DFT-r2SCAN gives O5TaV (space group P21/m, no. 11) a hole conductivity effective mass (directional harmonic mean) of 2.421 m0.
revTPSS gives a two-dimensional structure of GST124 (remark: doubtful) a CBM depth below vacuum of 4.54 eV.